First-principles data

PBEsol predicts that the band of the Al-C stretch of CH3 bonded to Al (mixed with the motion of the slab's own bonds; one mode per cell) at the reacting site after the step AlMe2* → AlMe* + Me* (earlier: AlMe3 monomer dissociates at its bond to Me) on bare amorphous InGaZnO4 (1.2 nm² cell) (remark: one small patch, and a learned potential made the glass; the product may have lower forms) has an average bond length for the stretching mode of 1.940 Å. rev-vdW-DF2 predicts that the band of the O-H stretch of OH bonded to two Hf (3 modes per cell) at the reacting site before the step O-H* + MoO2Cl2 → O-MoO2Cl* + HCl on (001) facet of monoclinic HfO₂ hydroxylated to 7.6 bridging OH sites per nm² (cell area 1.1 nm²) has an average bond length for the stretching mode of 0.971 Å. r2SCAN+rVV10 gives the band of the O-H stretch of weakly hydrogen-bonded OH bonded to two Al (one mode per cell) at the reacting site before the step O-MoCl4* + H2O → O-MoCl3(OH)* + HCl (earlier: MoCl5 binds at O-H and loses Cl as HCl) on hydroxylated α-Al₂O₃(0001) (15.3 bridging OH/nm²) (cell area 1.4 nm²) an average bond length for the stretching mode of 0.963 Å, a k_∥ (Cartesian, interatomic, along the bond) of 47.9 eV/Å² and a H···Cl hydrogen-bond length of 2.37 Å. PBEsol predicts that the band of the free N-H stretch of weakly hydrogen-bonded NH2 bonded to Hf and Si (one mode per cell) at the reacting site after the step N-H* + HfCl4 → N-HfCl3* + HCl on α-cristobalite SiO₂(101) slab bearing 4.9 NH₂ per square nanometer of surface (cell area 1.6 nm²) (remark: one of several forms of this termination; the product may have lower forms) has an average bond length for the stretching mode of 1.026 Å.